With GW (G0W0@r²SCAN), we obtain for anticotunnite caesium selenide a computed band-gap energy of 3.78 eV.

With r²SCAN, we obtain for Li3Rh2 (I4/mmm) (remark: the magnetic order is undecided) a net magnetization of 0.30 Bohr magnetons per atom.

In experiments on Lu2CaS4 (Yb3S4 type, Pnma), the density is 5.43 g/cm³ (X-ray density, X-ray diffraction). Calculations on Lu$_2$CaS$_4$ (No. 12) with r²SCAN yield a mass per unit volume of 5.01 g cm⁻³, a formation energy ΔE$_{cp}$ relative to the most competing phases of -14 meV/atom and a cohesion energy of 5.60 eV per atom.

With r²SCAN+rVV10, we obtain for Bi$_2$GeSe$_4$ (No. 166) (remark: without LO-TO splitting) a top zone-centre optical mode of 187 cm⁻¹.

Calculations on Ga$_2$Cu$_4$Pd (No. 166) with PBEsol yield a formation energy from the elements of -0.21 eV per atom.

Calculations on CaCl2-type platinum(IV) oxide (temperature: 300) with PBEsol yield a lattice thermal conductivity along the most conductive direction at room temperature from the Boltzmann transport equation with PBEsol of 212.48 W m⁻¹ K⁻¹, a κ$_l$,avg (300 K, isotopically pure, BTE, PBEsol) of 145.84 W m⁻¹ K⁻¹, a four-phonon scattering fraction for heat-carrying phonons at room temperature (BTE, PBEsol) of 4 % and a thermal-conductivity-weighted median phonon mean free path Λ$_{50}$ at room temperature (Boltzmann transport, PBEsol) of 167.7 nm.

With PBE, we obtain for Ca2HgBr6 (P-31m) (gap: HSE06, wavelength: 589, thickness: 500) a computed Kane energy E$_P$ of the lowest direct interband transition of 0.56 eV.

Calculations on Cd5Te4Cl2 (C2) with r²SCAN+rVV10 yield a volume of 31.7 Å3/atom.